Calculated properties

r2SCAN+rVV10 gives AgCuF6 (R-3, No. 148) an atomic volume of 11.5 Å^3/atom.